## a-SiO2 with a surface fluorine concentration of 4.1 at./nm², etch step (*O)SiF3 + FNO(g) → *ONO + SiF4(g) (FNO breaking the last Si-O back bond; once the site has reacted with 1 HF), four-coordinate Si site, Si-F = 1.56/1.57/1.57 Å and Si-O = 1.61 Å in the initial state, 1.61 Å bond dissociates, 1.45 nm² periodic cell
rev-vdW-DF2//r2SCAN+rVV10 results
remark: not checked against measurements; one patch of a glass that a learned potential made; one site of one small amorphous model; the surface is metastable, as it has a lower form
pre-reaction adsorption energy (negative = favorable): -0.16 eV
overall reaction energy (isolated reactants to isolated products): -0.12 eV
reaction energy E_rxn (separated reactants to separated products, best of the sites sampled): -0.22 eV
final-state energy relative to the separated reactants (products still adsorbed): -0.29 eV
energy required to desorb the volatile reaction product: 0.17 eV

## hydrogen-terminated silicon (111) with one Si-H bond per top-layer atom, etch step (*Si)3Si• + SF4(g) → (*Si)3SiF + SF3(g) (the dangling bond taking F from SF4), periodic slab with a lateral area of 1.15 nm²
HSE06-D3(BJ)//r2SCAN+rVV10 with a ωB97M-V cluster correction results
remark: not checked against measurements
pre-reaction adsorption energy (negative = favorable): -0.29 eV

## Cl-terminated Si(001)-(2×1) with a subsurface Ge neighbour (one atom, just below the reaction site), reaction H2(g) + Cl* → H* + HCl(g) (exchange with a surface group; the two bonds swap partners) at a surface Si atom, 2.36 nm² slab cell
r2SCAN+rVV10 results
remark: not checked against measurements
adsorption energy prior to reaction, negative for binding: -0.03 eV
reaction energy ΔE, separated reactants → separated products: 0.79 eV
reaction energy excluding product desorption (separated reactants to adsorbed products): 0.65 eV
energy needed to release the adsorbed product into the gas phase: 0.14 eV